crystal  space group  system  functional  remark  result
tricopper silicide (Cu$_{3}$Si)  I4/mmm, no. 139  -  r2SCAN meta-GGA  -  rms displacement along one axis at 298 K (Cu) 0.083 Å; rms displacement along one axis at 298 K (Si) 0.079 Å
P$_{2}$TeS$_{6}$  R3, no. 146  -  r2SCAN meta-GGA  -  refractive indices for light polarised (across c) 3.017; refractive indices for light polarised (along c) 2.274
CsSm$_{2}$CuSe$_{4}$  Cmcm, no. 63  -  r2SCAN and r2SCAN+rVV10  -  electronic permittivity 6.67; ionic permittivity 7.81; refractive index 2.58; birefringence 0.221; reflectance below the gap 0.195; electronic polarisability 34.8 Å³ per formula unit
Al$_{2}$BiAs  I$\bar{4}$2d, no. 122  positive charge carriers (holes)  HSE06+SOC  -  highest power factor over relaxation time (with a coefficient of at least 100 microvolt per K, 300 K) 5.5 ×10¹⁰ W/(m K² s)
CrSnF$_{4}$  C2/c, no. 15  -  r2SCAN+U  has imaginary modes  most imaginary phonon frequency -88 cm-1; highest phonon frequency 502 cm-1; highest longitudinal phonon frequency at gamma 502 cm-1
Hg$_{3}$TeS$_{2}$  Cc, no. 9  -  r2SCAN+rVV10  -  states at Fermi level with spin-orbit coupling 0.001 per eV per atom
ordered Cd$_{0.5}$Zn$_{0.5}$O  Cmc2$_{1}$, no. 36  -  r2SCAN meta-GGA  -  electron Frohlich coupling 0.453; electron polaron binding 26 meV; electron polaron mass 0.12 m_e; hole Frohlich coupling 1.62; hole polaron binding 96 meV; hole polaron mass 1.7 m_e
Pb$_{3}$SnTe$_{4}$  Pm$\bar{3}$m, no. 221  electrons as charge carriers  HSE06+SOC  -  Seebeck coefficient at 300 K (doping 1e+18 per cm³) -3 μV/K; Seebeck coefficient at 300 K (doping 1e+19 per cm³) -61 μV/K; Seebeck coefficient at 300 K (doping 1e+20 per cm³) -46 μV/K